First-principles data

- Ta_1 on Pt(100): r2SCAN+rVV10 (remark: the adatom is metastable, as it's lower once it enters or rearranges the surface) distance to the nearest Pt atom (at its lowest site) 2.44 Å, height above the clean surface's outermost atom (at its lowest site) 1.50 Å, Bader charge (at its lowest site) 1.55 e, magnitude of its Hirshfeld spin moment (at its lowest site) 0.00 μB